Simulation summary

Task: estimate the r²SCAN result for triclinic In18 Mo2 O36 Ti1 (No. 1).
Answer: density 6.81 g/cm³, energy above competing phases 70 meV/atom and cohesive energy 4.70 eV/atom

Task: estimate the r2SCAN+rVV10 result for tetragonal Cd1 Mg1 Te4 Zn2 (No. 121).
Answer: density 5.18 g/cm³, energy above competing phases 16 meV/atom and cohesive energy 2.69 eV/atom